gas-phase ion-pair formation e⁻ + AlMe2(hmds) → AlMe2⁺ + hmds⁻ + e⁻, hmds: bis(trimethylsilyl)amido by PBE0-D3(BJ)//ωB97X-D3(BJ) (remark: not checked against measurements) → thermochemical threshold energy at 0 K 8.45 eV
gas-phase dissociative ionization e⁻ + BCl2(NMe2) → BCl2 + NMe2⁺ (rearranged) + 2 e⁻ by PBE0-D3(BJ)//ωB97X-D3(BJ) (remark: not checked against measurements) → thermochemical threshold energy at 0 K 11.07 eV
the gas-phase ion-pair formation e⁻ + W(CO)4(NCMe) → W(CO)4⁻ + MeCN⁺ + e⁻, NCMe: acetonitrile by B2GP-PLYP-D3(BJ)//ωB97X-D3(BJ) (remark: not checked against measurements) → thermochemical threshold energy at 0 K 11.75 eV
gas-phase dissociative ionization e⁻ + W(CO)4(PMe3) → W(CO)4 + PMe3⁺ + 2 e⁻ by ωB97M-V//ωB97X-D3(BJ) (remark: not checked against measurements) → thermochemical threshold energy at 0 K 9.95 eV